DFT results

K2Na3Cd5O5F5 in P4mm by r²SCAN → atomic volume 13.8 Å³/atom
CaB2O4 in Aea2 by r²SCAN → E_form -2.91 eV per atom; vs measured: CaB2O4 (Pbcn): formation enthalpy = -2027.1 kJ/mol (298 K)
AcPtAl in P4/nmm, compare: elements by GGA-PBE → volume per atom (PBE) 24.38 Å³/atom, formation energy (DFT-PBE) -0.947 eV per atom
BaMn(CO3)F2 in P63/m by r2SCAN+rVV10 → E_form -2.70 eV per atom
Tl2Ca3(CN2)4 in C2/m by r2SCAN+rVV10 → ρ 4.13 g/cm^3, energy relative to competing phases 26 meV per atom, atomisation energy per atom 5.46 eV per atom
Rb2MnCl4 in I4/mmm by r2SCAN+rVV10 → E_form -2.08 eV per atom
Cu2ZnS2 in P-3m1 by HSEsol → atomic volume 14.8 Å³/atom
CsFeF4 in Cmcm by GGA-PBE → highest magnetic moment on any atom 3.71 μB, saturation magnetisation μ_0M_s 0.00 T, ferromagnetic stabilization energy relative to the lowest competing magnetic order -89 meV per magnetic atom
ScRuP in P-62m by GGA-PBE → total magnetic moment per atom 0.00 μB per atom
cubic SrTiO3 in Pm-3m by HSE → computed minimum vertical gap between the valence and conduction bands 3.71 eV; vs measured: smallest direct gap = 3.75 eV (cubic perovskite)
KPbF3 in R3c by PBE0 → computed minimum vertical gap between the valence and conduction bands 6.44 eV, ρ 4.97 g/cm^3, energy relative to competing phases -5 meV per atom
rock-salt LaTe in Fm-3m by r2SCAN+rVV10 → E_form -1.84 eV per atom; vs measured: formation enthalpy = -279.2 kJ/mol (298 K, Knudsen effusion mass spectrometry)